DFT results

crystal; symmetry; method; mean distance between the ruthenium site and the 6 closest atoms [Å]
Pd2RuPtGe4; Pm; GGA-PBEsol; 2.495